DFT results

r2SCAN+rVV10 predicts that orthorhombic LaYO3 (Pnma) has a density ρ of 6.05 g/cc, a formation energy ΔE_cp relative to the most competing phases of 11 meV/atom and a cohesive energy E_c of 7.23 eV/atom.
r2SCAN+U gives Na2Fe(SO4)F3 (P21/m) a density ρ of 3.12 g/cc and a formation energy ΔE_cp relative to the most competing phases of 3 meV/atom.
DFT (r2SCAN) predicts that HfSnO4 (P2/c) has a density ρ of 8.27 g/cc, a formation energy ΔE_cp relative to the most competing phases of 29 meV/atom and a cohesive energy E_c of 6.30 eV/atom.
DFT (r2SCAN) gives Mn4FeGa (C2/m) (no spin) a density ρ of 8.80 g/cc, a cohesive energy E_c of 2.90 eV/atom and a Fermi-level density of states of 1.698 per eV per atom.
DFT (r2SCAN) gives Lu2Ni4SiP3 (P4mm) a density ρ of 8.60 g/cc, a formation energy ΔE_cp relative to the most competing phases of 30 meV/atom, a cohesive energy E_c of 5.21 eV/atom and a Fermi-level density of states of 0.34 per eV per atom.
DFT (r2SCAN) gives Mn2ScO4 (Imma) a density ρ of 4.47 g/cc, a formation energy ΔE_cp relative to the most competing phases of 40 meV/atom and a cohesive energy E_c of 5.76 eV/atom.
DFT (r2SCAN) predicts that Pd6Au2Al (P4_2/mnm) has a density ρ of 12.75 g/cc, a formation energy ΔE_cp relative to the most competing phases of 32 meV/atom, a cohesive energy E_c of 4.21 eV/atom and a Fermi-level density of states of 0.46 per eV per atom.
DFT (r2SCAN) predicts that FeVO4 (Cc) has a density ρ of 4.58 g/cc, a formation energy ΔE_cp relative to the most competing phases of 54 meV/atom and a cohesive energy E_c of 5.56 eV/atom. Experiment gives FeVO4 (P-1) a density of 3650 kg/m³.
DFT (r2SCAN) predicts that L12 LuAl3 has a density ρ of 5.91 g/cc, a formation energy ΔE_cp relative to the most competing phases of -42 meV/atom, a cohesive energy E_c of 4.23 eV/atom and a Fermi-level density of states of 0.28 per eV per atom.
r2SCAN+rVV10 gives BiAlSe3 (Cmc2_1) a density ρ of 5.54 g/cc, a formation energy ΔE_cp relative to the most competing phases of 23 meV/atom and a cohesive energy E_c of 3.57 eV/atom.
r2SCAN+D4 predicts that Si2S (Cmcm) has a density ρ of 2.29 g/cc and a formation energy ΔE_cp relative to the most competing phases of 102 meV/atom.
r2SCAN+U gives Mg3MnO4 (Cmmm) a density ρ of 4.08 g/cc and a formation energy ΔE_cp relative to the most competing phases of 21 meV/atom.